## triclinic AgBaF5 (P-1, triclinic), O-for-F substitution (site 2 of 5), 1 in 20
vdW-DF2 results
cell spin magnetic moment: 1 μB
maximum spin magnetic moment on a single atom: 0.944 μB

## triclinic Ag2PdF5 (P-1, triclinic), neutral F vacancy (site 3 of 3), 32-atom cell
mBEEF results
cell spin magnetic moment: 1 μB
maximum spin magnetic moment on a single atom: 0.643 μB

## monoclinic ordered Mg1.5Cd0.5SnO4 (C2/m, monoclinic), neutral Sn vacancy, 28-atom cell
TASK results
cell spin magnetic moment: 4 μB
maximum spin magnetic moment on a single atom: 0.724 μB

## Al7NAs6 (R3), neutral As interstitial, 42-atom cell
TASK results
cell spin magnetic moment: 1 μB
maximum spin magnetic moment on a single atom: 0.158 μB

## tetragonal ZnMg2O3 (P4_2/mmc, tetragonal), In-for-Zn substitution, 1 in 4
r2SCAN+D3(BJ)-ATM results
remark: doubtful
cell spin magnetic moment: 0.156 μB
maximum spin magnetic moment on a single atom: 0.011 μB

## orthorhombic Cd6STe5 (C222, orthorhombic), neutral Cd vacancy (next to 4 Te), 24-atom cell
vdW-DF2 results
remark: doubtful
cell spin magnetic moment: 0.002 μB
maximum spin magnetic moment on a single atom: 0.000 μB

## Sr3Ga3Ge2NbO14 (P321), Co substituting for Ga, 1 in 6
PBEsol results
remark: doubtful: two programs disagree under PBEsol
cell spin magnetic moment: 4 μB
maximum spin magnetic moment on a single atom: 2.760 μB

## thortveitite-type In2Ge2O7 (C2/m), Ag substituting for Ge, 1 in 6
OFR2 results
cell spin magnetic moment: 1 μB
maximum spin magnetic moment on a single atom: 0.431 μB

## cubic Ga2Ti6O (Fm-3m, cubic), neutral Ga vacancy, 36-atom cell
PBEsol results
remark: doubtful: the moment doesn't fit the electron count, so bands are partly filled on this k-mesh
cell spin magnetic moment: 1.619 μB
maximum spin magnetic moment on a single atom: 0.058 μB

## trigonal Sn2Hf3S7Se3 (P3m1, trigonal), P-for-Se substitution (site 3 of 3), 1 in 9
rVV10 results
remark: doubtful: the moment doesn't fit the electron count, so bands are partly filled on this k-mesh
cell spin magnetic moment: 0.750 μB
maximum spin magnetic moment on a single atom: 0.140 μB

## chalcopyrite AlAgTe2, Re-for-Ag substitution, 1 in 8
r2SCAN+rVV10 results
cell spin magnetic moment: 2 μB
maximum spin magnetic moment on a single atom: 1.238 μB

## monoclinic Ni5Nb3Sb5 (C2, monoclinic), Mn-for-Nb substitution (site 1 of 2), 1 in 6
r²SCAN results
remark: doubtful: the moment doesn't fit the electron count, so bands are partly filled on this k-mesh
cell spin magnetic moment: 2.113 μB
maximum spin magnetic moment on a single atom: 3.825 μB